Simulation summary

1. α-cristobalite SiO2(101) with 4.9 single silanols per nm², band of the bend of OH bonded to Si (mixed with the Si-O stretch of OH bonded to Si; the 3rd highest in wavenumber of 3 such; 2 modes per cell) at the reacting site after the step O-H* + Si(nPr)(OMe)3 → O-Si(OMe)3* + C3H8, 1.6 nm² cell: PBEsol (remark: not checked against measurements; the product may have lower forms) IR band intensity per simulation cell (electric field along the surface normal) 100 km/mol